Computed values

an antiparallel bilayer of InSe sliding from AbbA BaaB to AbbA CbbC stacking, sites lettered from the bottom, anions in capitals | r²SCAN+rVV10 (remark: not checked against measurements) | interlayer binding energy (in AbbA BaaB stacking): 14.70 meV/Å² | sliding barrier (out of AbbA BaaB stacking): 18.64 meV per unit cell | sliding barrier per area (out of AbbA BaaB stacking): 1.342 meV/Å² | sliding barrier (out of AbbA CbbC stacking): 18.03 meV per unit cell | peak interlayer shear stress (out of AbbA BaaB stacking): 278 MPa
CH3CH(CH3)NC(CH3)NC(CH2)CH2* → CH3C(CH3)NC(CH3)NC(CH2)CH2* + H* on Cu(111) | harmonic transition-state theory on RPBE//rev-vdW-DF2 | log10 of the forward rate constant in s⁻¹ (200 °C): 1.2 | log10 of the forward rate constant in s⁻¹ (300 °C): 3.3 | log10 of the forward rate constant in s⁻¹ (400 °C): 4.8 | log10 of the backward rate constant in s⁻¹ (300 °C, per site at unit coverages): 4.1
gas-phase addition of HCl to WOF4 to form W(OH)ClF4 | ωB97X-D3(BJ) | H-Cl distance (broken bond, in the product): 3.21 Å | H-Cl Mayer bond order (broken bond, in the product): 0.00 | W-Cl distance (new bond in the product): 2.29 Å | W-Cl Mayer bond order (new bond in the product): 1.12 | H-O distance (new bond in the product): 0.96 Å | H-O Mayer bond order (new bond in the product): 0.92
CH3C adsorbate layer on the N termination of ε-TaN(10-11), cell cross-section 1.12 nm^2 | r²SCAN+rVV10//rev-vdW-DF2 (remark: not checked against measurements; the surface itself rearranges) | mean formation energy per adsorbate (10.7 per nm², against CH4(g) and H2(g)): 2.51 eV
bare Mo(110) surface, reaction MoO2Cl2 → MoO2Cl* + Cl* at a full inhibitor layer of acetylacetone (enol) (bound by Hacac → C5H7O2* + ½ H2; 3.3 per nm²), A = 1.54 nm², P = 10 Pa | transition-state theory on rev-vdW-DF2//r²SCAN+rVV10 (remark: not checked against measurements; an unconfirmed saddle; the adsorbed precursor is ionized, so this holds only at about one per cell; with estimated vibrations) | log10 of the rate constant of the reaction from the adsorbed state in s⁻¹ (400 °C): 1.3
bare Ru(0001) surface, reaction [C5H6O2]H* + Ru(dmpd)2 → [C5H6O2]Ru(dmpd)* + Hdmpd (Ru(dmpd)2 = bis(2,4-dimethylpentadienyl)ruthenium) at a full inhibitor layer of acetylacetone (enol) (bound by Hacac → C5H7O2* + ½ H2; 2.5 per nm²), simulation cell cross-section 1.57 nm² | r²SCAN+rVV10 (remark: not checked against measurements) | transition-state energy (relative to the separated reactants): 1.48 eV | activation barrier (from the adsorbed state): 2.33 eV | reaction energy (from the separated reactants to the adsorbed products): 0.66 eV | reaction energy (from the separated reactants to the separated products): 0.38 eV
oxygen at an asymmetric Σ75 (3 -4 0)/(2 -11 10) grain boundary with a misorientation of 52.2° in CsCl-type NiAl, putative ground state, 3.25 solutes/nm² | PBEsol + Landauer transport (remark: the same calculation in r2SCAN missed its lab check on pure metals' clean boundaries; a lower structure may exist; may depend on the cell's size; may not be converged) | specific resistance: 0.966 fΩ m² | mean electron reflection probability (incident from the (3 -4 0) grain): 49.8 % | mean electron reflection probability (incident from the (2 -11 10) grain): 50.2 % | Landauer conductance per area: 0.5173 ×10¹⁵ S/m²
bare W(110) surface, reaction Hf(MeCp)2Me(OMe) → C14H19HfO* + H* (by C-H scission; Hf(MeCp)2Me(OMe) = methoxo(methyl)bis(methylcyclopentadienyl)hafnium) at a full inhibitor layer of bis(dimethylamino)dimethylsilane (bound by SiMe2(NMe2)2 → SiC4H12N* + C2H6N*; 1.3 per nm²), A = 1.48 nm², P = 10 Pa | transition-state theory on optB88-vdW//r²SCAN+rVV10 (remark: not checked against measurements; the inhibitors move aside, over an unknown barrier; with estimated vibrations) | Arrhenius activation energy of the reaction from the adsorbed state (250 °C): 1.14 eV | log10 of the rate constant of the reaction from the adsorbed state in s⁻¹ (250 °C): -0.3 | log10 of the reverse rate constant in s⁻¹ (250 °C): 4.5 | log10 of the reaction probability per collision (250 °C): -10.9